Calculated properties

RPBE//r2SCAN+rVV10 gives the reaction O-H* + O-BH2* → (O)2BH* + H2 (later ligand exchange; following O-H* + BH3 → O-BH2* + H2; the grafted B is bonded to one O and one OH of the surface) on amorphous SiO2 with 4.1 OH per nm² (1.45 nm² cell) (remark: r2SCAN+rVV10 missed its lab check on barriers; one patch of a glass that a learned potential made) an activation barrier of 0.84 eV and a reverse barrier (from the adsorbed products) of 2.05 eV.
HSE06 gives a Ga atom (bonded to 4 N at 1.89 to 1.92 Å; 1.9 Å from the defect's centre; 1.5 Å into the GaN from the interface at the N face (000-1) of GaN) at an N dangling bond (backed by three Ga) (charge 0; spin moment 1 μB; 1.1 Å into the GaN from the interface at the N face (000-1) of GaN) in a stack of SiO2 on the polar faces of GaN (remark: one small model of the interface) an intrinsic-atomic-orbital (IAO) charge of Ga (ground state) of 0.86 e.
HSE06 predicts that a Si atom (bonded to 3 Si at 2.36 to 2.43 Å; 2.1 Å from the defect's centre; 7.5 Å into the Si from the other interface) at a Si vacancy (charge -2; 7.5 Å into the Si from the interface) in a stack of pseudomorphic Si0.75Ge0.25 on Si(001) (remark: one small model of the interface) has an intrinsic-atomic-orbital (IAO) charge of Si (ground state) of -0.11 e.
r2SCAN predicts that a Re substitutional on Ca (Re_{Ca}) in fluorite CaF2 has a Bader charge of the Re atom (defect charge -2) of 0.17 e, a Bader charge of the Re atom (defect charge -3) of -0.43 e and a Bader charge of the Re atom (defect charge -4) of -1.09 e.